DFT results

Formula & Space group & Case & Theory & Remark & Result \\
\hline
cubic diamond (C) & - & substitutional scandium (Sc(C)), charge 0, spin 1/2, about Cs symmetry, nucleus: C with 4 C at 1.52 to 1.55 Å, 2.23 Å from the atom with the most spin, mean of 2 alike & PBEsol on HSE06 geometries & - & ¹³C isotropic hyperfine parameter a_iso 25.9 MHz; dipolar ¹³C hyperfine coupling constant T (A∥ = a_iso + 2T) 3.51 MHz; Voronoi atomic spin population ρ 0.029 electrons \\
4H-SiC & - & magnesium–titanium complex (Mg(Si)–Ti(Si)), 4H polytype, charge -1, spin 1/2, on the quasi-cubic site of Si and the quasi-cubic site of Si, about C1 symmetry, nucleus: C with 4 Si at 1.88 to 1.90 Å, 2.86 Å from the atom with the most spin & DD-PBE0 on HSE06 geometries & - & ¹³C isotropic hyperfine parameter a_iso 13.4 MHz; dipolar ¹³C hyperfine coupling constant T (A∥ = a_iso + 2T) 7.19 MHz; Voronoi atomic spin population ρ 0.064 electrons \\
ordered Hf₀.₅Zr₀.₅O₂ & No. 7 & carbon–lanthanum complex (C(O)–La(Zr)), polar orthorhombic phase, Hf and Zr in alternate (001) planes, charge 0, spin 1/2, on the O site with 1 Hf and 2 Zr at a mean 2.11 Å, about C1 symmetry, nucleus: C with 1 O at 1.44 Å, 1 Hf at 2.16 Å, 2 Zr at 2.18 to 2.88 Å and 1 La at 2.53 Å, part of the defect and with the most spin & r²SCAN on HSE06 geometries & in a test radical the isotropic part was over 25% off the all-electron value & ¹³C isotropic hyperfine parameter a_iso 125 MHz; dipolar ¹³C hyperfine coupling constant T (A∥ = a_iso + 2T) 64.3 MHz \\
zinc-blende BN & - & carbon–vacancy complex (C(N)–V(B)), charge -1, spin 1/2, about Cs symmetry, nucleus: C with 3 B at 1.56 Å, part of the defect, 2.75 Å from the atom with the most spin & PBEsol on HSE06 geometries & - & ¹³C isotropic hyperfine parameter a_iso 2.95 MHz; dipolar ¹³C hyperfine coupling constant T (A∥ = a_iso + 2T) -3.48 MHz; Voronoi atomic spin population ρ 0.017 electrons \\
α-Al₂O₃ & No. 167 & carbon–magnesium complex (C(O)–Mg(Al)), charge 0, spin 1/2, about C1 symmetry, nucleus: C with 1 O at 1.57 Å and 3 Al at 1.94 to 2.05 Å, part of the defect and with the most spin & DD-PBE0 on HSE06 geometries & - & ¹³C isotropic hyperfine parameter a_iso 69.6 MHz; dipolar ¹³C hyperfine coupling constant T (A∥ = a_iso + 2T) 73.5 MHz; Voronoi atomic spin population ρ 0.713 electrons \\